DFT results

When one N2 molecule in a-GeO2 (static, min.-energy site, 1 cell, d(center–nearest atom) = 3.13 Å in pristine glass, min. contact d(N···O) = 3.08 Å) is calculated with r²SCAN+rVV10 (remark: a learned potential made the glass), the rigid-host harmonic ω_max of the guest is 2500 cm⁻¹, the 2nd highest harmonic vibrational wavenumber of the guest in the rigid glass is 130 cm⁻¹, the harmonic vibrational frequency of the guest's 3rd highest mode with the glass atoms frozen is 100 cm⁻¹, the ω_harm of the guest (4th highest mode, fixed host) is 90 cm⁻¹, the ω_harm of the guest (5th highest mode, fixed host) is 70 cm⁻¹ and the ω_harm of the guest (6th highest mode, fixed host) is 50 cm⁻¹. We ran r²SCAN+rVV10 on one Ar atom in a-TiSi2O6 (at one cell's bottleneck, in a ring of 2 Ti, 4 Si and 6 O atoms, centred 2.19 Å from the nearest atom of the undisturbed glass, closest contact Ar to O 2.67 Å, at the transition state) (remark: a learned potential made the glass; bonds of the glass change) and found that its rigid-host harmonic ω_max of the guest is 250 cm⁻¹ and its 2nd highest harmonic vibrational wavenumber of the guest in the rigid glass is 190 cm⁻¹. When one CH4 molecule in amorphous GeS2 (at one cell's bottleneck, centred 2.38 Å from the nearest atom of the undisturbed glass, closest contact H to S 2.37 Å, at the transition state) is calculated with r²SCAN+rVV10 (remark: a learned potential made the glass; the top is approximate, as no saddle converged), the rigid-host harmonic ω_max of the guest is 3200 cm⁻¹, the 2nd highest harmonic vibrational wavenumber of the guest in the rigid glass is 3170 cm⁻¹, the harmonic vibrational frequency of the guest's 3rd highest mode with the glass atoms frozen is 3130 cm⁻¹, the ω_harm of the guest (4th highest mode, fixed host) is 3020 cm⁻¹, the ω_harm of the guest (5th highest mode, fixed host) is 1540 cm⁻¹ and the ω_harm of the guest (6th highest mode, fixed host) is 1530 cm⁻¹.